compound  space group  functional  result
RuLaSbO6  P312  r²SCAN  density 6.08 g/cm³; energy above competing phases 33 meV/atom; cohesive energy 5.40 eV/atom
Mg7Y2S10  P-1  HSE06  calculated least direct gap 3.09 eV
NaBaVO4 (sodium barium orthovanadate)  P3  r²SCANh  volume 15.1 Å³ per atom
Ag2WSe4  I-42m  DD-r²SCANH with spin-orbit coupling  excess of the least direct gap over the band gap by DD-r2SCANH 0.32 eV